When the gas-phase oxidative addition MoCp2 + N2H4 → Mo(NH2)2Cp2 is calculated with ωB97X-D3(BJ), the ΔS_rxn at 298 K and 1 bar is -189.3 J/(mol K) and the ΔZPE of reaction is 7.2 kJ/mol.

We ran ωB97X-D3(BJ) on the ligand-exchange pathway from ZrH2Cl2 + SiH4 to ZrH3Cl + SiH3Cl in the gas phase and found that its ΔS_rxn at 298 K and 1 bar is 8.8 J/(mol K) and its ΔZPE of reaction is -2.3 kJ/mol.

When the protolytic elimination of HCl from RhCl3 + H2O2 to form Rh(OOH)Cl2 in the gas phase is calculated with ωB97X-D3(BJ) (remark: a ground state's spin is unsure), the ΔS_rxn at 298 K and 1 bar is -21.0 J/(mol K) and the ΔZPE of reaction is -6.9 kJ/mol.

We ran ωB97X-D3(BJ) on the protolytic ligand substitution of Ga(CH3)3(g) with CH3CH(CH3)OH(g) that produces Ga(CH3CH(CH3)O)(CH3)2(g) and releases CH4(g) and found that its ΔS_rxn at 298 K and 1 bar is -32.8 J/(mol K) and its ΔZPE of reaction is -0.1 kJ/mol.

When the gas-phase reaction Lu(OMe)3 → Lu(OMe)2 + OMe is calculated with PBE0-D3(BJ) (remark: not checked against measurements), the entropy of reaction at 298 K and 1 bar is 161 J/(mol K).

When the gas-phase reaction MoO2(acac)2 + SiH(NH2)3 → MoH(O)(OSi(NH2)3)(acac)2 (second reactant: a molecular model of a hydride on nitride; surface modeled: silicon nitride; acac: acetylacetonate) is calculated with ωB97X-D3(BJ) (remark: a species has a lower, rearranged form), the ΔS_rxn at 298 K and 1 bar is -206.9 J/(mol K) and the ΔZPE of reaction is 10.1 kJ/mol.

We ran ωB97X-D3(BJ) on the gas-phase protolysis Cu(hfac)(vtms) + CH3OH → Cu(CH3O)(vtms) + Hhfac (Hhfac: hexafluoroacetylacetone (enol), hfac: hexafluoroacetylacetonate, vtms: vinyltrimethylsilane, SiC5H12) and found that its ΔS_rxn at 298 K and 1 bar is 30.4 J/(mol K) and its ΔZPE of reaction is 0.2 kJ/mol.

We ran ωB97X-D3(BJ) on the gas-phase abstraction Rh(EtCp)(cod) + H → Rh(cyclo[C(CHCH3)CHCHCHCH])(cod) + H2 (cod: 1,5-cyclooctadiene) and found that its ΔS_rxn at 298 K and 1 bar is 28.9 J/(mol K) and its ΔZPE of reaction is -11.9 kJ/mol.

We ran ωB97X-D3(BJ) on the insertion reaction Ga(CH3)3 + GeH2 → Ga(GeH2CH3)(CH3)2 in the gas phase and found that its ΔS_rxn at 298 K and 1 bar is -142.9 J/(mol K) and its ΔZPE of reaction is 16.1 kJ/mol.

We ran ωB97X-D3(BJ) on the protolytic elimination of CH3OH from Ta(CH3O)2(OH)3 + H2O to form Ta(CH3O)(OH)4 in the gas phase and found that its ΔS_rxn at 298 K and 1 bar is 17.6 J/(mol K) and its ΔZPE of reaction is 2.5 kJ/mol.

When the protolytic elimination of HBr from SiBrI3 + HI to form SiI4 in the gas phase is calculated with ωB97X-D3(BJ), the ΔS_rxn at 298 K and 1 bar is -13.4 J/(mol K) and the ΔZPE of reaction is 1.2 kJ/mol.